Simulation summary

According to HSE06, a (100) thin film of Pb4CdTe5 (t_film ≈ 8 Å, surface ∥ parent {322}_cubic) has an ionization potential (IP) of 4.83 eV.
According to PBEsol, CdHg4S4Se (Imm2, No. 44) has a calculated electronic band gap of 0.00 eV.
According to LDA, BeZn3Se4 (I-42m, No. 121) has a calculated maximum bandgap in the neighbourhood of the Fermi energy of 1.664 eV and a calculated electronic gap between occupied and empty levels of 1.664 eV.
According to PBEsol, a (10-10) thin film of Sc3Ir2In3 (film thickness ~13 Å, plane indexed on the ordered lattice, Y replacing the outermost Sc atoms) has a nearest-neighbor distance averaged over all atoms of 2.732 angstrom, a vertical distance between the top and bottom atoms of 11.98 angstrom and a substituent–host NN distance in the slab of 2.687 angstrom.
At the r2SCAN level, a titanium-on-nickel substitution (Ti_Ni) in CsCl-type NiAl (1/16 substitution) shows a lattice parameter a of 2.887 angstrom, an average distance from the impurity site to the 8 nearest atoms of 2.607 angstrom and a ΔV_atom/V_atom of 2.698 %.
According to LDA, an iridium-on-platinum substitution (Ir_Pt) in Cr3Si-type Ti3Pt (Ir doping level: 25%) has a DOS within ~0.4 eV of E_F of 1.198 states/eV per atom.
At the LDA level, the (110) surface of VMo (Fd-3m) (17.2 Å film) shows a calculated electronic band gap of 0.00 eV.
According to HSE06, LaIn2ScO6 (P1, No. 1) has a ΔH_mix relative to In3ScO6 (R-3) and La3ScO6 (R-3) of 40.04 meV per atom.
At the PBEsol level, a chlorine-on-bromine substitution (Cl_Br) in vacancy-ordered double perovskite Cs2TeBr6 (1/24 substitution) shows a substitutional energy of -0.20 eV.
According to rev-vdW-DF2, Ge2SnF8 (C2/m, No. 12) has a volume of 15.5 A^3/atom.
At the r2SCAN level, a neutral manganese-on-titanium antisite (Mn_Ti) in Ti2WMn3 (P4/mmm, No. 123) (24-atom cell, chemical potentials of the pure elements) (remark: doubtful) shows a formation enthalpy of 0.86 eV.
According to r2SCAN, Mo4Co3NiGe4 (Pm, No. 6) has a mean Co–neighbor distance (4 nearest neighbors) of 2.326 angstrom and a mean Ni–neighbor distance (4 nearest neighbors) of 2.323 angstrom.
According to rev-vdW-DF2, the (100) face of TaPd2Cu (I4/mmm, No. 139) (7.7 Å thin film) has a DOS within ~0.2 eV of E_F of 0.779 states/eV per atom.
According to r2SCAN, a phosphorus-on-nitrogen substitution (P_N) (next to 2 In and 4 Sc) in YSc2In3N6 (Pmmm, No. 47) (1/12 substitution) has a lattice parameter a of 3.343 angstrom, a b-axis lattice constant of 4.727 angstrom, a cell parameter along the c axis of 10.06 angstrom, an average distance from the impurity site to the 6 nearest atoms of 2.506 angstrom and a ΔV_atom/V_atom of 5.246 %.
According to rev-vdW-DF2, the (11-20) face of SrMgPd4Sn2 (R-3m, No. 166) (11.3 Å thin film) has a WF of 3.99 eV.
According to HISS, a neutral missing tantalum atom (v_Ta) (6-fold site) in Ta3Si2 (P4/mbm, No. 127) (30-site supercell) has a DOS within ~0.4 eV of E_F of 0.303 states/eV per atom.
According to r2SCAN+SOC, a zirconium-on-titanium substitution (Zr_Ti) (3-fold site) in Ti8SiC3 (R-3m, No. 166) (1/16 substitution) has a substitutional energy of -0.43 eV.
According to PBEsol, the (110) face of HfNb2Mo (P4/mmm, No. 123) (6.8 Å thin film) has a DOS within ~0.2 eV of E_F of 1.196 states/eV per atom.
At the optPBE-vdW level, ordered Hf0.5Ti1.5Al (P-3m1, No. 164) shows a DOS within ~0.4 eV of E_F of 1.023 states/eV per atom.
At the PBEsol level, a (010) thin film of MoRuNi (film thickness ~8 Å, plane indexed on the ordered lattice, Ir replacing the outermost Ni atoms) shows a WF of 5.16 eV.
At the r2SCAN+rVV10 level, In2PbF4 (I4/mmm) shows an electron effective mass m* of 0.29 m_0.
According to HSE06, an aluminum-on-silicon substitution (Al_Si) (5-fold site) in Ca2Pt4GaSi3 (C222, No. 21) (1/9 substitution) (remark: doubtful: it includes the strain energy of another functional's geometry) has a substitutional energy of -0.20 eV.
According to r2SCAN+rVV10, a neutral fluorine self-interstitial (F_i) in elpasolite-type K2LiFeF6 (30-site supercell) has a net μ_spin per cell of 14 μ_B and a maximum spin magnetic moment on a single atom of 4.130 μ_B.
At the DSH level, rubidium replacing potassium (site 1 of 2) in K2GeSe3 (P-1) (1 of 12 replaced) shows a calculated maximum bandgap in the neighbourhood of the Fermi energy of 3.822 eV and a calculated electronic gap between occupied and empty levels of 3.822 eV.
According to r2SCAN, MnFe4Ni (Amm2, No. 38) (remark: doubtful) has a bulk modulus K of 157 GPa.
At the r2SCAN level, the (110) face of HfAuCuIn (F-43m, No. 216) (9.2 Å thin film) shows a nearest-neighbor distance averaged over all atoms of 2.771 angstrom, a film thickness measured between the outermost atomic centers of 7.570 angstrom and a shortest interatomic distance d_min of 2.701 angstrom.
At the r2SCAN+D3(BJ) level, Zn substituting for Ga (site 2 of 3) in In3Ga3S2Te4 (Cm) (1 in 9) shows a calculated maximum bandgap in the neighbourhood of the Fermi energy of 1.062 eV and a calculated electronic gap between occupied and empty levels of 0.000 eV.
According to r2SCAN+D3(BJ), the (100) face of ordered Mg0.2Cd0.8Se (I-4, No. 82) (4.8 Å thin film) has a CBM depth below vacuum of 4.21 eV.
According to r2SCAN, a boron-on-carbon substitution (B_C) in MgLa2CoC (P4/mmm, No. 123) (1/6 substitution) has a DOS within ~0.4 eV of E_F of 0.634 states/eV per atom.
According to optPBE-vdW, the (010) face of Ca3PdNi (P21/m, No. 11) (8.3 Å thin film) has a DOS within ~0.2 eV of E_F of 0.741 states/eV per atom.
At the r2SCAN level, Si substituting for Ga (4-fold site) in Y2AgCu4Ga3 (C222) (1 in 9) shows a substitutional energy of 0.01 eV.
According to PBEsol, La2Pt4AgGa3 (P-4m2, No. 115) has a mass density of 11.86 g/cm3, a nearest-neighbor distance averaged over all atoms of 2.654 angstrom and a mean Pt–neighbor distance (4 nearest neighbors) of 2.583 angstrom.